Computed values

Within harmonic transition-state theory on r2SCAN+rVV10//rev-vdW-DF2, decomposition of chemisorbed HI into hydrogen and iodine adatoms on Ir(111) pre-covered with 5.8 iodine atoms per nm² (slab area 1.03 × 10⁻¹⁴ cm² per cell) (remark: the same calculation in rev-vdW-DF2 missed its lab check on clean surfaces' barriers) is found to have a log10 k$_{fwd}$ (s⁻¹) at 200 °C of 11.7, a log10 k$_{fwd}$ (s⁻¹) at 300 °C of 12.0, a log10 k$_{fwd}$ (s⁻¹) at 400 °C of 12.1 and a log10(k$_{rev}$/s⁻¹) at 300 °C, per site at unit coverages of 3.4. Within harmonic transition-state theory on optB88-vdW//rev-vdW-DF2, the reaction Ru(C6H6)(chd)* → Ru(chd)* + C6H6* on Ru(10-15) precovered with 5.9 NH per nm² (1.69 nm² cell, chd: 1,3-cyclohexadiene) (remark: the same calculation in rev-vdW-DF2 missed its lab check on clean surfaces' barriers; the layer rearranges into a higher form than its reference, and a lower one may exist; the search may have missed a lower arrangement of the layer; may be too fast, as any rise to the separated fragments isn't counted) is found to have a log10 k$_{fwd}$ (s⁻¹) at 200 °C of 7.6, a log10 k$_{fwd}$ (s⁻¹) at 300 °C of 8.6, a log10 k$_{fwd}$ (s⁻¹) at 400 °C of 9.3 and a log₁₀ of the reaction probability per gas-surface collision at 300 °C, without blocking by the layer of 0.0.